DFT results

Crystal & Space group & Case & Functional & Remark & Result \\
\hline
elpasolite Cs$_{2}$KCuF$_{6}$ & - & 300 K & r²SCAN & - & heat-carrier mean free path (median) 16 nm; median group velocity of heat-carrying phonons 1.9 km/s; median τ of heat-carrying phonons 7.6 ps \\
Zn$_{2}$OSe & I$\bar{4}$2d & - & r²SCAN & - & k²_max (thickness-shear mode) 2.0 %; largest effective e$_{31}$ of a substrate-clamped film 0.34 C/m²; largest piezoelectric energy harvesting (PEH) figure of merit 1.2 GPa \\
YMg2ZrAu4 & P4/mmm & - & PBEsol+SOC & - & a-axis plasma energy 4.9 eV; ω$_{p}$ (E ∥ c) 4.9 eV \\
NH$_{4}$BeF$_{3}$ & P2$_{1}$/c & CB electrons & r2SCAN+SOC & - & peak relaxation-time-normalized power factor at 300 K 3.3 ×10¹⁰ W/(m K² s); peak relaxation-time-normalized power factor at 600 K 9.5 ×10¹⁰ W/(m K² s); peak relaxation-time-normalized power factor at 900 K 17 ×10¹⁰ W/(m K² s) \\
KBPO$_{4}$F & Cc & - & r²SCAN & signs depend on the cell's orientation & Pockels tensor component r$_{53}$ 0.74 pm/V; Pockels tensor component r$_{31}$ 0.67 pm/V; Pockels tensor component r$_{21}$ -0.42 pm/V; Pockels tensor component r$_{62}$ -0.41 pm/V; Pockels tensor component r$_{42}$ 0.40 pm/V; Pockels tensor component r$_{11}$ -0.31 pm/V \\
MgCdZn$_{2}$S$_{4}$ & I$\bar{4}$2m & CB electrons & r2SCAN+SOC & - & Seebeck coefficient S at T = 300 K and doping concentration 1e+18 cm⁻³ -298 μV/K; Seebeck coefficient S at T = 300 K and doping concentration 1e+19 cm⁻³ -124 μV/K; Seebeck coefficient S at T = 300 K and doping concentration 1e+20 cm⁻³ -33 μV/K \\
ScAl$_{2}$F$_{9}$ & P$\bar{3}$m1 & CB electrons & r2SCAN+SOC & The electrons are so heavy that they may hop rather than move in bands, which the calculation assumes & Seebeck coefficient S at T = 300 K and doping concentration 1e+18 cm⁻³ -886 μV/K; Seebeck coefficient S at T = 300 K and doping concentration 1e+19 cm⁻³ -688 μV/K; Seebeck coefficient S at T = 300 K and doping concentration 1e+20 cm⁻³ -489 μV/K; Seebeck coefficient S at T = 300 K and doping concentration 1e+21 cm⁻³ -290 μV/K \\
BaZn$_{3}$ & Pmmn & - & r²SCAN & - & energy below which phonons contribute half of the electrical resistivity at 77 K 8.0 meV \\